DFT results

## ordered Hg0.5Zn0.5O in #166, temperature: 300
DFT-r2SCAN results
κL,c(300 K) from DFT (r2SCAN) + phonon BTE: 11.09 W/mK